compound & system & functional & remark & E$_{VBM}$ − E$_{vac}$ (top side) [eV] & E$_{CBM}$ w.r.t. the vacuum above the top surface [eV] \\
\hline
ZrSSe/ZrSe$_2$ heterobilayer (top/bottom) in AbC/AcB stacking, upper layer S-Zr-Se bottom to top & registry given bottom first, anions in caps, strained to a shared lattice constant a & rev-vdW-DF2 & not checked against measurements & -5.684 & -5.380 \\